DFT results

Compound	Symmetry	Case	Method	Remark	Result	measured
cubic Ti3SnH	Pm-3m	neutral V(H) center, 35-atom supercell, referenced to the pure elements	PET-OMAD-S (machine-learned potential)	-	formation energy 1.09 eV	-
(0 1 0)-oriented orthorhombic Cu2SiS3 surface	Fdd2	5.5 Å slab	r2SCAN	-	ionization potential 5.52 eV	-
monoclinic Co5Pd2	C2/m	-	LDA	-	density of states within about 0.2 eV of the Fermi level 1.134 states/eV per atom; spin polarisation near the Fermi level -69.13 %; largest spin moment on one atom 1.741 μB	-
MgNi2Ga	-	(110) film, ~8 Å thick, outermost Ga replaced by In	PBEsol	-	work function 4.20 eV	-
(1 0 1)-oriented tetragonal Au4Cu surface	I4/mmm	11.3 Å slab	r2SCAN+D4	-	surface energy 1.44 J/m2	Cu0.2Au0.8 (alloy): mean surface energy 1.14 J/m² (1123 K)
(0 0 1)-oriented monoclinic PtCuAl4 surface	C2/m	21.1 Å slab	r2SCAN+SOC	-	work function 4.52 eV	-
orthorhombic AlPS2Se2	P222	neutral S(Se) center, 24-atom supercell, referenced to the pure elements	rVV10	-	formation energy -0.55 eV	-
Li2YO6I	R-3	(11-20) surface, 7.7 Å film	SG4	-	electron affinity 5.01 eV	-
SrTl3	-	(111) film, thickness: approx. 8 Å	r2SCAN	-	work function 3.21 eV	-
wurtzite-stannite MgCu2SiSe4	-	Be(Cu) center, 1 out of 8	r2SCAN	-	lattice constant a 7.953 Å; lattice constant b 6.749 Å; lattice constant c 6.528 Å; mean distance from the doped site to its 4 nearest neighbours 2.281 Å; change in volume per atom -0.301 %	-
cubic CaPd3V4O12	Im-3	Mo(V) center, 1 out of 8	WC	-	density of states within about 0.4 eV of the Fermi level 0.478 states/eV per atom; spin polarisation near the Fermi level 41.50 %; net spin moment of the cell 7.308 μB; largest spin moment on one atom 0.988 μB	-
(0 1 0)-oriented monoclinic Al2O3 surface	C2/c	5.7 Å slab	r2SCAN+D3(BJ)-ATM	-	ionization potential 7.27 eV	-
Y2Pd6B	R-3m	(0001) surface, 13.9 Å film	HSE12s	-	work function 4.29 eV	-
monoclinic GeSiC	Cm	P(C) center (site 1 of 2), 1 out of 12	optPBE-vdW	doubtful: it includes the strain energy of another functional's geometry	substitution energy -0.15 eV	-
tetragonal YOs2Si2	I4/mmm	neutral V(Si) center, 25-atom supercell, referenced to the pure elements	BEEF-vdW	doubtful: it includes the strain energy of another functional's geometry	formation energy 4.19 eV	-
monoclinic Hf2MoO6	C2/m	substitutional vanadium on the Hf site, with 12.5% vanadium	r2SCAN	-	net spin moment of the cell 9 μB	-
FePd4	I4/m	-	optPBE-vdW	-	magnetic moment 0.88 μB/atom	-
LaCuIrGe2	I-4m2	-	vdW-DF-C09	-	density of states within about 0.4 eV of the Fermi level 0.644 states/eV per atom	-
(0 1 0)-oriented orthorhombic PbFe2SnO6 surface	Pmn2_1	11.0 Å slab	HSE06	not the ground state	largest spin moment on one atom 4.060 μB	-
RhPt3	R-3m	(11-20) surface, 12.4 Å film	PBEsol	-	surface energy 2.42 J/m2	-
hexagonal ScTiSnN	P6_3mc	neutral V(Ti) center, 32-atom supercell, referenced to the pure elements	r2SCAN	-	formation energy 2.31 eV	-
TlCu3Se2	-	(100) film, ~14 Å thick, outermost Se replaced by S	HSE12s	-	calculated band gap 1.01 eV	-
(1 0 0)-oriented monoclinic SnSi2Ge3 surface	C2/m	slab thickness 17.2 Å, H-passivated	LDA	-	calculated smallest direct gap 0.559 eV	-
(11-20)-oriented trigonal PtNiAl3 surface	P3m1	8.2 Å slab	WC	doubtful: it includes the strain energy of another functional's geometry	surface energy 1.68 J/m2	-
trigonal CaInAlF6	P312	La(Ca) center, 1 out of 6	r2SCAN	-	net spin moment of the cell 1 μB; largest spin moment on one atom 0.108 μB	-
tetragonal HfZr3TiN5	I4mm	-	PBEsol+DMFT	-	largest lasting moment of a d shell in the paramagnet 0.147 μB; largest instantaneous moment of a d shell 1.441 μB	-
monoclinic Zr2TiTe6	C2/m	sheet, 2-layer	HSE06+D3(BJ)	-	work function 4.90 eV	-
hexagonal TiCu3Al2	P6_3/mmc	In(Al) center, 1 out of 12	r2SCAN	-	substitution energy 0.85 eV	-
(0 1 0)-oriented orthorhombic Pd3Sb2 surface	Ibam	10.9 Å slab	r2SCAN+rVV10	-	surface energy 0.86 J/m2	-
ZrWMoS6	-	sheet	PBEsol	-	electron affinity 5.85 eV	-
MgCd3S2Se2	Fmm2	-	HSE06	-	calculated widest gap near the Fermi level 2.217 eV; calculated gap between filled and empty levels 2.217 eV	-
Sc2CoAs	Amm2	(110) surface, 7.8 Å film	HSE06	doubtful: it includes the strain energy of another functional's geometry	surface energy 1.24 J/m2	-